First-principles data

GeSi₅N₈ [Pm], -2% uniaxial strain along [100] / GFN1-xTB (tight binding) / harmonic average of the effective mass of holes over crystal directions 1.867 m_e / energy difference ΔE with respect to the unstrained lattice 2.847 meV per atom / σ (uniaxial, tension positive) -3.863 GPa
Sb₂Se₂Te, ultrathin sheet, +0.75% biaxial strain in its plane / revPBE+SOC / harmonic average of the effective mass of holes over crystal directions 0.505 m_e
SnSi₇C₈ [R3m], +2% uniaxial strain along [11-20] / GFN1-xTB (tight binding) / harmonic average of the effective mass of holes over crystal directions 1.539 m_e
Hf₃Si₃N₈ [C2] / PBEsol (remark: doubtful) / harmonic average of the effective mass of holes over crystal directions 1.353 m_e
LiSrZrNbO6 [F-43m] / LDA (remark: doubtful) / harmonic average of the effective mass of holes over crystal directions 1.472 m_e
Ti₃SnO₈ [C2/m], -1.2% biaxial strain in the (001) plane / LDA / harmonic average of the effective mass of holes over crystal directions 2.518 m_e / energy difference ΔE with respect to the unstrained lattice 2.893 meV per atom / mean biaxial stress (tension positive) -3.473 GPa
BaAl₂HfO₆ [R32] / r²SCAN+D3(BJ)-ATM / harmonic average of the effective mass of holes over crystal directions 1.076 m_e
In2GaP3 [P3m1], +1.5% uniaxial strain along [0001] / GLLB-SC / harmonic average of the effective mass of holes over crystal directions 0.200 m_e
NaBiO2 [R-3m], +4.5% biaxial strain in the (10-10) plane / PBE (remark: doubtful) / harmonic average of the effective mass of holes over crystal directions 2.048 m_e
SiZr₂GeO₈ [Pmm2] / PBE+D3(BJ) (remark: doubtful) / harmonic average of the effective mass of holes over crystal directions 1.336 m_e
Ti₂N₂O [Cmc2₁], -1.5% biaxial strain in the (010) plane / AM05 (remark: doubtful) / harmonic average of the effective mass of holes over crystal directions 1.976 m_e
TaVO₅ [P2/m], at 10 GPa / LDA / harmonic average of the effective mass of holes over crystal directions 2.002 m_e